Calculated properties

## CoAgAl (I4mm)
DFT-PBE results
calculated energy band gap: 0.00 eV